[r2SCAN meta-GGA] CrMnGaC (P6_3mc): (ρλ)_max (worst transport axis) = 118 ×10⁻¹⁶ Ω m²
[r2SCAN meta-GGA] LaCoC (P2_1/c): (ρλ)_max (worst transport axis) = 281 ×10⁻¹⁶ Ω m²
[r2SCAN meta-GGA] BaNi4Ga6 (P-6m2): (ρλ)_max (worst transport axis) = 28.6 ×10⁻¹⁶ Ω m²
[r2SCAN meta-GGA] La5Sn3S (P6_3/mcm): (ρλ)_max (worst transport axis) = 73.5 ×10⁻¹⁶ Ω m², current spin polarisation P = 66 %
[r2SCAN meta-GGA] Sr2MgAu2 (Immm): (ρλ)_max (worst transport axis) = 22.3 ×10⁻¹⁶ Ω m²
[r2SCAN meta-GGA] Ba3Pd4Ag2 (C2/m): (ρλ)_max (worst transport axis) = 58.0 ×10⁻¹⁶ Ω m²
[r2SCAN meta-GGA] WFe5Ir6 (Immm): (ρλ)_max (worst transport axis) = 28.4 ×10⁻¹⁶ Ω m²
[r2SCAN meta-GGA] SrNi3Sn2 (C2/m): (ρλ)_max (worst transport axis) = 37.4 ×10⁻¹⁶ Ω m²
[r²SCAN+U] NiFe2(PO4)3 (R-3c): (ρλ)_max (worst transport axis) = 62.9 ×10⁻¹⁶ Ω m², current spin polarisation P = 10 %
[r2SCAN meta-GGA] Mg10Zn3Ga3 (P-62m): (ρλ)_max (worst transport axis) = 17.4 ×10⁻¹⁶ Ω m²
[r2SCAN meta-GGA] LaPdSn2 (P2_1/m): (ρλ)_max (worst transport axis) = 33.7 ×10⁻¹⁶ Ω m²
[r2SCAN meta-GGA] Rh2NiAl (P4/mmm): (ρλ)_max (worst transport axis) = 20.1 ×10⁻¹⁶ Ω m²
[r2SCAN meta-GGA] Ti2CSe (P6_3/mmc): (ρλ)_max (worst transport axis) = 35.2 ×10⁻¹⁶ Ω m²
[r2SCAN meta-GGA] Bi2PtIrO8 (P2/m): (ρλ)_max (worst transport axis) = 255 ×10⁻¹⁶ Ω m²
[r2SCAN meta-GGA] SrLaSn2 (P4/mmm): (ρλ)_max (worst transport axis) = 28.8 ×10⁻¹⁶ Ω m²
[r2SCAN meta-GGA] LaPd3Sb2 (C2/m): (ρλ)_max (worst transport axis) = 49.6 ×10⁻¹⁶ Ω m²
[r2SCAN meta-GGA] Ti2MoSn (Cmcm): (ρλ)_max (worst transport axis) = 41.9 ×10⁻¹⁶ Ω m²
[r2SCAN meta-GGA] TaNb14Ir (Cmmm): (ρλ)_max (worst transport axis) = 9.45 ×10⁻¹⁶ Ω m²
[r2SCAN meta-GGA] La2Ag (P4/mmm): (ρλ)_max (worst transport axis) = 33.1 ×10⁻¹⁶ Ω m²
[r2SCAN meta-GGA] La2PdSi (Amm2): (ρλ)_max (worst transport axis) = 74.0 ×10⁻¹⁶ Ω m²
[r2SCAN meta-GGA] YAgGa2Al (I-4m2): (ρλ)_max (worst transport axis) = 32.2 ×10⁻¹⁶ Ω m²
[r2SCAN meta-GGA] Y4PdPS2 (P2/m): (ρλ)_max (worst transport axis) = 39.2 ×10⁻¹⁶ Ω m²
[r2SCAN meta-GGA] Pd2Ag5Au4 (P2/m): (ρλ)_max (worst transport axis) = 23.3 ×10⁻¹⁶ Ω m²
[r2SCAN meta-GGA] Cu3SiSe4 (I-42m): (ρλ)_max (worst transport axis) = 24.7 ×10⁻¹⁶ Ω m²